DFT-r2SCAN predicts that V6NiPt in Pm-3 has a ⟨V_Bader⟩(V) of 11.2 Å^3, a ⟨V_Bader⟩(Ni) of 16.2 Å^3 and a ⟨V_Bader⟩(Pt) of 22.0 Å^3.
DFT-r2SCAN gives Sc₃Ge₂S in No. 71 a shear modulus of 34.4 GPa, a modulus of elasticity of 91.0 GPa, a Poisson ratio (ν) of 0.32, a volumetric mass density of 4.35 g/cm³, a bulk modulus of 84.8 GPa and a universal elastic anisotropy index of 4.6.
DFT-r2SCAN gives Ti2Fe3Pt4 in C2/m a Ti 3d electron count per atom (filled states) of 2.9, a DOS-weighted average of E − EF over occupied Ti 3d states of -2.44 eV, a Fe 3d electron count per atom (filled states) of 6.6, a DOS-weighted average of E − EF over occupied Fe 3d states of -3.05 eV, a Pt 5d electron count per atom (filled states) of 8.9 and a DOS-weighted average of E − EF over occupied Pt 5d states of -4.04 eV.
DFT-r2SCAN predicts that SrLaMg in No. 107 has a La 5d electron count per atom (filled states) of 2.7, a DOS-weighted average of E − EF over occupied La 5d states of -0.80 eV, a La 4f electron count per atom (filled states) of 0.1 and a DOS-weighted average of E − EF over occupied La 4f states of -0.50 eV.
DFT-r2SCAN gives ScMgSi in No. 62 a site-projected magnetic moment of Sc of 0.15 μB.
DFT-r2SCAN gives HfCoNiCu in No. 47 a volume of 12.8 Å^3/atom.
DFT-r2SCAN predicts that HfTi₆Sn₄ in No. 166 (remark: metallic, and in good metals electrons carry most of the heat) has a K/μ of 2.45, a longitudinal acoustic velocity of 4.82 km s⁻¹, a speed of sound (transverse waves) of 2.48 km s⁻¹, a mean sound velocity vm of 2.77 km s⁻¹, a Debye temp. of 308 K and an amorphous limit of the lattice thermal conductivity of 0.75 W/mK.
DFT-HSE06 gives Ba₃LaTa₃O₁₂ in No. 160 a calculated smallest direct gap of 4.77 eV, a calculated Eg (with SOC) of 4.67 eV and a calculated lowest direct energy gap with spin–orbit effects of 4.67 eV.